Computed values

We ran PBEsol on Nb incorporated on the Sb sublattice (Nb_Sb) in CuSbF6 in No. 225 (1 out of 4) and found that its density of states within about 0.4 eV of the Fermi energy is 0.295 states/eV per atom, its total magnetization of the cell is 0.000 μB and its largest single-site spin moment (m_max) is 0.000 μB.
We ran HSE06 on Ti5Ge2Si in No. 69 and found that its density of states within about 0.4 eV of the Fermi energy is 0.769 states/eV per atom.
We ran HSE12s on a neutral missing Mg atom (v_Mg) (site 4 of 5) in Mg12RhIn3 in No. 123 (32-atom supercell) and found that its density of states within about 0.4 eV of the Fermi energy is 0.384 states/eV per atom.
When a neutral C vacancy (next to 6 Hf) in Hf3ZrC2N2 in R3m (32-atom cell) is calculated with BLYP, the density of states within about 0.4 eV of the Fermi energy is 0.256 states/eV per atom.
We ran LDA on a neutral S vacancy (site 3 of 4) in TaNb2MoS8 in Pmm2 (24-atom cell) (remark: doubtful: the average over energy may be far from the value at the Fermi level itself, and can even change the other way) and found that its density of states within about 0.4 eV of the Fermi energy is 0.526 states/eV per atom.
When Mg3Sc4Hf in P4/mmm is calculated with r2SCAN, the density of states within about 0.4 eV of the Fermi energy is 1.001 states/eV per atom.
We ran rVV10 on Y incorporated on the Zr sublattice (Y_Zr) in ZrTe2 in No. 186 (12.5% Y-doped) and found that its density of states within about 0.4 eV of the Fermi energy is 0.296 states/eV per atom.
When a neutral Ni-on-Sc antisite in Sc2NiAl8 in P4/mmm (44-atom cell) is calculated with PBEsol, the density of states within about 0.4 eV of the Fermi energy is 0.342 states/eV per atom.
We ran PBEsol on a neutral missing Ti atom (v_Ti) (next to 2 Ga, 8 Ti and 2 Zn) in Ti6ZnGa in No. 123 (32-atom supercell) and found that its density of states within about 0.4 eV of the Fermi energy is 1.177 states/eV per atom.
We ran r2SCAN on Sn incorporated on the In sublattice (Sn_In) in Sc3AuIn2 in No. 123 (1 out of 8) and found that its density of states within about 0.4 eV of the Fermi energy is 0.786 states/eV per atom.
We ran PBEsol on paramontroseite VO2 in No. 62 and found that its density of states within about 0.4 eV of the Fermi energy is 0.512 states/eV per atom, its spin polarization near EF is 86.08 % and its largest single-site spin moment (m_max) is 0.840 μB.
We ran MS1 on the neutral Hf self-interstitial (Hf_i) in Hf5MoSi4 in No. 83 (30-atom supercell) and found that its density of states within about 0.4 eV of the Fermi energy is 0.492 states/eV per atom.